Simulation summary

The added Cu atom (originally bonded to 3 Cu) carrying 1 Br on Cu(111) carrying one adatom (1.37 nm² surface cell) was studied in r2SCAN+rVV10, where its Bader charge of the Cu atom equals 0.23 e, its outward displacement of the Cu atom equals -0.02 Å, its length of the Cu atom's shortest bond to the surface equals 2.36 Å and its number of the Cu atom's remaining bonds to the surface equals 3.

Within DFT-r2SCAN, copper at an interstitial site in rhombohedral BaTiO3 is found to have a Bader charge of the Cu atom (defect charge +3) of 1.19 e, a Bader charge of the Cu atom (defect charge +2) of 1.04 e and a Bader charge of the Cu atom (defect charge +1) of 0.69 e.